{"compound": "In2GaAlS6", "space_group": "#187", "method": "PBE+D3", "conduction-band effective mass [m0]": 0.10}
{"compound": "MgZn4SnO6", "space_group": "#156", "method": "MACE-MPA-0 (machine-learned potential)", "lowest zone-center optical phonon frequency (negative if imaginary) [cm-1]": 14.73}